Calculated properties

The (11-20) face of VNbCSn (P-6m2) (thickness t = 6.3 Å) was studied in HSE12, where its calculated band-gap energy equals 0.00 eV.